Calculated properties

Rb$_{2}$K$_{2}$V$_{2}$O$_{7}$ (C2/m, No. 12); DFT-r2SCAN; average volume per atom: 18.1 Å3/atom
SrCaSi$_{2}$ (Amm2, No. 38); DFT-r2SCAN; average volume per atom: 25.8 Å3/atom
Ni5Pd (Pmmn); DFT-r2SCAN; average volume per atom: 11.3 Å3/atom
Rb$_{4}$SmTm$_{3}$Se$_{8}$ (R-3m, No. 166); r²SCAN+rVV10; average volume per atom: 29.7 Å3/atom